alpha-gallium nitride, Zn–As complex (Zn_Ga–As_N), charge 0, spin 1/2, about Cs symmetry, nucleus: Ga with 4 N at 1.93 to 1.97 Å, 3.24 Å from the atom with the most spin / PBEsol on HSE06 geometries / ⁶⁹Ga quadrupole coupling constant: -7.56 MHz / spin-up minus spin-down electron count in the atom's Voronoi cell: 0.000 electrons
beta-Ga2O3 in C2/m, Al on Ga's site next to Zn on Ga's site, charge 0, spin 1/2, on the Ga site with 4 O at a mean 1.84 Å and the Ga site with 6 O at a mean 2.00 Å, about C1 symmetry, nucleus: Ga with 6 O at 1.93 to 2.09 Å, 3.43 Å from the atom with the most spin / DD-PBE0 on HSE06 geometries / ⁶⁹Ga quadrupole coupling constant: -14.3 MHz / spin-up minus spin-down electron count in the atom's Voronoi cell: -0.002 electrons